* β-Al0.5In0.25Ga1.25O3/β-Al1.5In0.25Ga0.25O3 heterojunction on a (010) β-Al0.5In0.25Ga1.25O3 substrate: a dielectric-dependent hybrid+SOC (remark: this method failed a lab check: barrier for holes) valence band offset ΔEv (positive if lower in β-Al1.5In0.25Ga0.25O3) 0.269 eV
* La0.5Y0.5ScO3/NaTaO3 on La0.5Y0.5ScO3(001): a dielectric-dependent hybrid+SOC valence band offset ΔEv (positive if lower in NaTaO3) 0.119 eV, calculated energy gap of La0.5Y0.5ScO3 6.313 eV, calculated energy gap of NaTaO3 4.047 eV
* Sr0.5Ca0.5ZrO3/La0.5Y0.5InO3 heterojunction on a (001) LaScO3 substrate: a dielectric-dependent hybrid+SOC valence band offset ΔEv (positive if lower in La0.5Y0.5InO3) -0.668 eV, calculated energy gap of Sr0.5Ca0.5ZrO3 6.005 eV, calculated energy gap of La0.5Y0.5InO3 4.787 eV
* MgS/AlPSb (Sb content 31.25%) heterojunction on a (110) GaAs substrate: HSE06+SOC valence band offset ΔEv (positive if lower in AlP0.6875Sb0.3125) -2.737 eV, calculated energy gap of MgS 4.532 eV, calculated energy gap of AlP0.6875Sb0.3125 1.407 eV
* Hg0.0625Mg0.9375S0.125Se0.875/InP on InP(110): HSE06+SOC valence band offset ΔEv (positive if lower in InP) -1.159 eV, calculated energy gap of Hg0.0625Mg0.9375S0.125Se0.875 3.159 eV, calculated energy gap of InP 1.384 eV
* SrSnO3/BiAl0.25Sc0.75O3 heterojunction on a (001) PrScO3 substrate: a dielectric-dependent hybrid+SOC valence band offset ΔEv (positive if lower in BiAl0.25Sc0.75O3) -1.410 eV, calculated energy gap of SrSnO3 4.331 eV, calculated energy gap of BiAl0.25Sc0.75O3 3.201 eV
* NaNbO3/YScO3 on GdScO3(001): a dielectric-dependent hybrid+SOC valence band offset ΔEv (positive if lower in YScO3) 0.004 eV, calculated energy gap of NaNbO3 3.260 eV, calculated energy gap of YScO3 6.651 eV
* MgSe/GaAsSb (Sb content 43.75%) heterojunction on a (110) InP substrate: HSE06+SOC valence band offset ΔEv (positive if lower in GaAs0.5625Sb0.4375) -2.309 eV, calculated energy gap of MgSe 3.533 eV, calculated energy gap of GaAs0.5625Sb0.4375 0.653 eV